{"formula": "Ba2BiFeSe5", "sg": "Pnma", "xc": "r2SCAN+rVV10", "modulus of elasticity in shear [GPa]": 18, "elastic modulus (E) [GPa]": 46}
{"formula": "NaBiTe2", "sg": "R-3m", "xc": "r2SCAN", "modulus of elasticity in shear [GPa]": 18, "elastic modulus (E) [GPa]": 45}
{"formula": "Zr5NbC6", "sg": "C2/m", "xc": "r2SCAN", "modulus of elasticity in shear [GPa]": 185, "elastic modulus (E) [GPa]": 444}
{"formula": "KCaI3", "sg": "Cmcm", "xc": "r2SCAN", "modulus of elasticity in shear [GPa]": 8, "elastic modulus (E) [GPa]": 20}